{"compound": "monoclinic NO2I", "space_group": "#11", "method": "hybrid DFT (HSE06)", "calculated least direct gap [eV]": 2.98}
{"compound": "orthorhombic rubidium tin trichloride", "space_group": "#62", "method": "the Wannier-Mott model (on r2SCAN's masses and permittivity)", "remark": "by the Wannier-Mott model", "calculated binding energy of the exciton that the optical gap counts [eV]": 0.10}
{"compound": "monoclinic RbCuCl2F", "space_group": "#15", "method": "hybrid DFT (HSE06)", "calculated band gap [eV]": 3.31}
{"compound": "monoclinic lithium beryllium phosphate", "space_group": "#7", "method": "hybrid DFT (HSE06)", "calculated band gap [eV]": 8.38}
{"compound": "rhombohedral aluminum chromium oxide (Al3CrO6)", "space_group": "#148", "method": "DFT-PBE", "density [g/cm³]": 4.21, "energy above competing phases [meV/atom]": 13, "cohesive energy [eV/atom]": 6.03}
{"compound": "LiPdAs", "space_group": "P63/mmc", "method": "DFT (r2SCAN)", "volume [Å³/atom]": 15.2}
{"compound": "monoclinic Rb(HF)F·H2O", "space_group": "#4", "method": "r2SCAN+rVV10", "net moment [μB/atom]": 0.00}
{"compound": "triclinic diiodine pentoxide", "space_group": "#2", "method": "r2SCAN+rVV10", "net moment [μB/atom]": 0.00}
{"compound": "trigonal hafnium manganese antimonide (HfMnSb2)", "space_group": "#164", "method": "r2SCAN with spin-orbit coupling in second variation", "anisotropy constant K in r2SCAN [MJ/m³]": -3.44, "anisotropy energy per magnetic atom in r2SCAN [meV]": -2.009, "orbital moment of the most magnetic atom in r2SCAN [μB]": 0.041}
{"compound": "monoclinic potassium thallium lead sulfide (KTlPb2S3)", "space_group": "#11", "method": "a learned potential, which relaxed it where DFT didn't", "volume, as a learned potential alone relaxes it [Å³ per atom]": 29.35, "formation energy, as a learned potential alone relaxes it [eV per atom]": -0.611, "energy above rivals, as a learned potential alone relaxes it [meV per atom]": 29}
{"compound": "monoclinic lanthanum bismuth copper sulfide (LaBiCu2S4)", "space_group": "#4", "method": "DFT (r2SCAN)", "density [g/cm³]": 6.01, "cohesive energy [eV/atom]": 4.23}
{"compound": "Ti3Os2Cu3", "space_group": "P4/mmm", "method": "DFT-PBE", "net moment [μB/atom]": 0.00}
{"compound": "trigonal VW4S8Cl2", "space_group": "#164", "method": "r2SCAN+rVV10", "density [g/cm³]": 6.68, "energy above competing phases [meV/atom]": 30, "cohesive energy [eV/atom]": 5.44}
{"compound": "monoclinic magnesium manganese fluoride (MgMn2F6)", "space_group": "#12", "method": "DFT (r2SCAN)", "largest atomic moment [μB]": 4.23, "magnetisation [T]": 0.52, "lead of parallel spins over the best other order [meV per magnetic atom]": -16.4}
{"compound": "tetragonal rhodium palladium arsenide (RhPdAs)", "space_group": "#129", "method": "the RPA on formation and cohesion (on PBEsol's orbitals)", "formation energy by the RPA [eV per atom]": -0.47, "cohesive energy by the RPA [eV per atom]": 4.40}
{"compound": "orthorhombic potassium copper zirconium telluride (KCuZrTe3)", "space_group": "#63", "method": "hybrid DFT (HSE06)", "energy of formation [eV/atom]": -0.96}
{"compound": "MgNiRe2O6", "space_group": "R3", "method": "r2SCAN+U", "largest atomic moment [μB]": 1.65, "magnetisation [T]": 0.22}
{"compound": "cubic Cs2NaSbBr6", "space_group": "#225", "method": "hybrid DFT (HSE06)", "calculated least direct gap [eV]": 3.41}
{"compound": "orthorhombic rubidium indium aluminum hydride (Rb2InAlH4)", "space_group": "#51", "method": "DD-RSH-CAM with spin-orbit coupling", "calculated band gap [eV]": 1.82}
{"compound": "GaI", "space_group": "Fm-3m", "method": "DFT (r2SCAN)", "volume [Å³/atom]": 35.6}
{"compound": "cubic calcium metasilicate perovskite", "method": "PBE0", "band gap by PBE0 [eV]": 6.61}
{"compound": "orthorhombic potassium hexafluoroantimonate", "space_group": "#63", "method": "DFT-PBE", "net moment [μB/atom]": 0.00}
{"compound": "monoclinic CsSbP2S6", "space_group": "#4", "method": "r2SCAN+rVV10", "density [g/cm³]": 3.17, "energy above competing phases [meV/atom]": -30, "cohesive energy [eV/atom]": 3.51}
{"compound": "rhombohedral mercury platinum fluoride (HgPtF6)", "space_group": "#148", "method": "hybrid DFT (HSE06)", "calculated least direct gap [eV]": 3.33}